Computed values

crystal & system & method & remark & ⁷¹Ga quadrupolar coupling constant C_Q [MHz] \\
\hline
glassy InGaZnO$_4$ & Ga atom (bonded to 4 O; 3.84 Å from the defect) at an O vacancy holding one H (charge +1; as H on metal; the missing O was bonded to 1 Ga and 2 Zn; nearest metals Zn at 1.8 Å, Zn at 2.6 Å, Ga at 3.5 Å, Zn at 3.6 Å and Zn at 3.6 Å) & HSE06 on r²SCAN geometries & such values missed their lab check; a learned potential made the glass; includes a lasting rearrangement of the glass & -16.3 \\